DFT results

bare Ru(0001), band of the antisymmetric Si-C stretch of CH3 bonded to Ru and Si (one mode per cell) at the reacting site before the step Cl* + SiMe3* → SiMe3Cl (earlier: SiMe3Cl dissociates at its bond to Cl), 1.0 nm² cell
functional: PBEsol
remark: such values missed their lab check in r2SCAN+rVV10
harm. freq.: 611 cm^-1

clean Si0.25Ge0.75(001)-2×1, band of the bend of SiH bonded to two Cl and Si (the higher in wavenumber of 2 such; one mode per cell) at the reacting site after the step SiH2Cl2(g) → SiHCl2* + H* (at the two atoms of one dimer (bare Si and bare Si)), simulation cell of 2.5 nm²
functional: PBEsol
remark: the product may have lower forms
harm. freq.: 736 cm^-1

monoclinic HfO2 [P21/c], Si on Hf's site next to Sr on Hf's site, charge -2, C1 symmetry, local vibrational mode: the 2nd highest of 3
functional: RPBE at r2SCAN's lattice
remark: its lab check passed, but had no case like this
harm. freq.: 869 cm^-1

hydroxyl-covered (0001) face of alpha-Al₂O₃ with 15.3 bridged OH groups/nm², band of the C-H stretch of CH bonded to two C and Hf (the lower in wavenumber of 2 such; one mode per cell) at the reacting site after the step O-H* + Hf(MeCp)2Me(OMe) → O-Hf(MeCp)2(OMe)* + CH4, simulation cell of 1.4 nm²
functional: PBEsol
remark: such values missed their lab check in r2SCAN+rVV10; the product may have lower forms
harm. freq.: 3039 cm^-1

H/Si(001)-(2×1) (fully covered apart from the reacting sites), band of the scissor of GeH2 bonded to two Si (one mode per cell) at the reacting site before the step Cl* + H* → HCl(g) (with both atoms from the first of two neighbouring top atoms that aren't dimerised (SiH-Cl and GeH-H); each site atom also has an outer H), simulation cell of 2.4 nm²
functional: r2SCAN+rVV10
harm. freq.: 844 cm^-1
vibrational wavenumber in the harmonic approximation with hydrogen exchanged for deuterium: 601 cm^-1

wurtzite GaN [P63mc], interstitial N, charge +1, Cs symmetry, local vibrational mode: the 2nd highest of 2, in a phonon gap
functional: PBEsol at r2SCAN's lattice
remark: its lab check passed, but had no case like this
harm. freq.: 394 cm^-1

gaseous GaH2, name: gallium dihydride
functional: ωB97X-D3(BJ)
mode 1 harmonic frequency (3 modes sorted low to high): 752 cm^-1
mode 2 harmonic frequency (3 modes sorted low to high): 1852 cm^-1
mode 3 harmonic frequency (3 modes sorted low to high): 1900 cm^-1

α-cristobalite SiO2(101) with 4.9 single silanols per nm², band of the bend of CH bonded to two C (the 4th highest in wavenumber of 7 such; 2 modes per cell) at the reacting site after the step O-H* + SiPh(OMe)3 → O-SiPh(OMe)2* + MeOH, 1.6 nm² cell
functional: r2SCAN+rVV10
remark: such values missed their lab check in r2SCAN+rVV10; the product may have lower forms
intensity-weighted band center in the harmonic approximation: 1017 cm^-1
vibrational wavenumber in the harmonic approximation with hydrogen exchanged for deuterium: 838 cm^-1

gaseous GeH2Br⁻, singlet, anion of: bromogermyl radical
functional: ωB97X-D3(BJ)
mode 1 harmonic frequency (6 modes sorted low to high): 214 cm^-1
mode 2 harmonic frequency (6 modes sorted low to high): 616 cm^-1
mode 3 harmonic frequency (6 modes sorted low to high): 650 cm^-1
mode 4 harmonic frequency (6 modes sorted low to high): 915 cm^-1
mode 5 harmonic frequency (6 modes sorted low to high): 1835 cm^-1
mode 6 harmonic frequency (6 modes sorted low to high): 1837 cm^-1

gaseous SnOF2, name: difluorooxotin
functional: ωB97X-D3(BJ)
mode 1 harmonic frequency (6 modes sorted low to high): 149 cm^-1
mode 2 harmonic frequency (6 modes sorted low to high): 162 cm^-1
mode 3 harmonic frequency (6 modes sorted low to high): 196 cm^-1
mode 4 harmonic frequency (6 modes sorted low to high): 650 cm^-1
mode 5 harmonic frequency (6 modes sorted low to high): 660 cm^-1
mode 6 harmonic frequency (6 modes sorted low to high): 858 cm^-1

gaseous BCl2, name: boron dichloride
functional: ωB97X-D3(BJ)
mode 1 harmonic frequency (3 modes sorted low to high): 284 cm^-1
mode 2 harmonic frequency (3 modes sorted low to high): 712 cm^-1
mode 3 harmonic frequency (3 modes sorted low to high): 1008 cm^-1

β-Si3N4(0001) with 6.0 NH2 and 6.0 NH per nm², band of the symmetric N-C stretch of CH3 bonded to N (mixed with the rock of CH3 bonded to N; 2 modes per cell) at the reacting site after the step N-H* + HfCp(NMe2)3 → N-Hf(C5H5)(NMe2)2* + HNMe2, 1.5 nm² cell
functional: rev-vdW-DF2
remark: such values missed their lab check in r2SCAN+rVV10; the product may have lower forms
intensity-weighted band center in the harmonic approximation: 944 cm^-1

wurtzite AlN [P63mc], interstitial Al, charge +1, Cs symmetry, local vibrational mode: the only one, mostly of atoms other than the defect's Al
functional: PBEsol at r2SCAN's lattice
remark: may lie within the host's longitudinal optical band
harmonic mode frequency ω at a supercell size of 72 sites: 871 cm^-1

4H-SiC [P63mc], Cl on C's site next to Si on C's site, 4H polytype, charge +3, C1 symmetry, local vibrational mode: the highest of 2, in a phonon gap
functional: PBEsol at r2SCAN's lattice
remark: its lab check passed, but had no case like this
harm. freq.: 677 cm^-1

GaInO₄Zn [P2/m], complex of Si replacing Ga and a vacant Zn site, Ga and Zn ordered in rows, charge -1, C1 symmetry, local vibrational mode: the 2nd highest of 4, mainly a stretch of O-Si
functional: HSE06 at r2SCAN's lattice
remark: its lab check passed, but had no case like this
harm. freq.: 882 cm^-1

H-terminated Ge(100)-(2×1) (one H per dimer atom), band of the N-C stretch of CH3 bonded to N (mixed with the skeletal bend at Hf bonded to Ge and three N; N-C stretch of CH2 bonded to C and N; the higher in wavenumber of 2 such; one mode per cell) at the reacting site after the step Ge-H* + Hf(NEtMe)4 → Ge-Hf(NEtMe)3* + HNEtMe, simulation cell of 1.3 nm²
functional: r2SCAN+rVV10
remark: the product may have lower forms
harm. freq.: 1150 cm^-1

gaseous CrS3, name: chromium trisulfide
functional: ωB97X-D3(BJ)
mode 1 harmonic frequency (6 modes sorted low to high): 74 cm^-1
mode 2 harmonic frequency (6 modes sorted low to high): 110 cm^-1
mode 3 harmonic frequency (6 modes sorted low to high): 110 cm^-1
mode 4 harmonic frequency (6 modes sorted low to high): 434 cm^-1
mode 5 harmonic frequency (6 modes sorted low to high): 504 cm^-1
mode 6 harmonic frequency (6 modes sorted low to high): 505 cm^-1

gaseous CoOI, name: iodooxocobalt
functional: ωB97X-D3(BJ)
mode 1 harmonic frequency (4 modes sorted low to high): 81 cm^-1
mode 2 harmonic frequency (4 modes sorted low to high): 82 cm^-1
mode 3 harmonic frequency (4 modes sorted low to high): 262 cm^-1
mode 4 harmonic frequency (4 modes sorted low to high): 881 cm^-1

ordered Hf₀.₅Zr₀.₅O₂ [Pc], complex of C replacing O and Sr replacing Hf, polar orthorhombic phase, Hf and Zr in alternate (001) planes, charge +4, at a 3-fold site of O, C1 symmetry, local vibrational mode: the 2nd highest of 5
functional: HSE06 at r2SCAN's lattice
remark: its lab check passed, but had no case like this; the structure changed as it relaxed
harm. freq.: 1493 cm^-1

H₂S-covered zinc-blende ZnS(110) (one molecule per topmost Zn, degree of dissociation into SH and H equal to 1/3), band of the bend of SH bonded to three Zn (mixed with the rock of SH2 bonded to Zn; bend of SH bonded to Zn; 5 modes per cell), simulation cell of 1.2 nm²
functional: r2SCAN+rVV10
intensity-weighted band center in the harmonic approximation: 576 cm^-1
vibrational wavenumber in the harmonic approximation with hydrogen exchanged for deuterium: 417 cm^-1